Calculated properties

compound & space group & case & theory & result \\
\hline
monoclinic ordered MoS₀.₂₅Se₀.₂₅Te₁.₅ & Pm, monoclinic & - & PBE+D3(BJ) & lattice constant a 6.209 Å; lattice constant b 3.391 Å; lattice constant c 13.09 Å; density 7.618 g/cm³; mean distance to the nearest neighbour 2.620 Å; β of the conventional cell 94.23 ° \\
rhombohedral TiSiC₂ & R3m, rhombohedral & bismuth incorporated on the titanium sublattice, 1/7 substitution & DFT-PBE & lattice constant a 3.208 Å; lattice constant c 16.38 Å; mean distance from the doped site to its 4 nearest neighbours 2.247 Å; change in volume per atom 2.766 % \\